DFT results

r2SCAN meta-GGA gives Ag₂CCs₂Si₃ in No. 25 a mean distance from Si to its nearest neighbour of 1.926 Å.
r2SCAN meta-GGA gives CGe₄Si₂Sn in No. 6 a mean distance from Si to its nearest neighbour of 2.102 Å and a mean distance from Sn to its nearest neighbour of 2.492 Å.